Calculated properties

We ran HSE06 hybrid DFT on Fe2BiSbO8 (Immm) (remark: not the ground state) and found that its shear sound speed (polycrystalline) is 3.691 km/s and its elastic Debye temperature θD is 543.6 K.